HSE06 hybrid DFT gives AgCu2Se4Ta in P-42m a calculated band gap of 2.32 eV.